Calculated properties

[rev-vdW-DF2] two adjacent substitutional N atoms on Te sites within the same Te layer of suspended single-layer 2H-MoTe2 (remark: such values missed their lab check): transition level above valence band (+1/0) = -0.20 eV, transition level below conduction band (+1/0) = 1.31 eV, transition level relative to the vacuum level (+1/0) = -5.28 eV, transition level above valence band (0/-1) = 0.77 eV, transition level below conduction band (0/-1) = 0.34 eV, transition level relative to the vacuum level (0/-1) = -4.31 eV